At the r2SCAN+rVV10 level, TiSnTe4 [P2/m] shows a monolayer thickness t (top to bottom atomic plane) of 3.46 angstrom, a bulk interlayer spacing of 6.54 angstrom and a nearest atom-pair distance across the interlayer gap of 3.66 angstrom.